Computed values

La1 Lu1 O3 (space group Pnma), uniaxial [001] strain of +3%, laterally clamped / SCAN / energy relative to the unstrained cell 10.68 meV/atom / uniaxial stress, positive in tension 7.302 GPa
Al4 As6 Ga1 In1 (space group C222), ε_biax = +2.4% in the (001) plane / PET-MAD-S 1.6+D3(BJ) (machine-learned potential) / energy relative to the unstrained cell 7.882 meV/atom / mean in-plane stress, positive in tension 2.222 GPa